DFT results

monoclinic BaSbCl in Cc, +1.5% uniaxial strain along [010], other dimensions held by DFT-PBEsol (remark: doubtful: a control may not isolate what it is meant to, or may not be quite as described) => lowest optical-branch frequency at the BZ center (negative for an imaginary mode) 19.55 1/cm
cubic BaWF6 in Fm-3m by SCAN => ΔE_f -3.01 eV per atom
tetragonal HgBa2CdO4 in P4/mmm by DFT-PBEsol (remark: doubtful) => mass per unit volume 6.683 g/cm³
wurtzite CdS in P63mc by DFT-r2SCAN => calculated min. direct gap 1.633 eV [experimental value: band gap = 2.4 eV (greenockite)]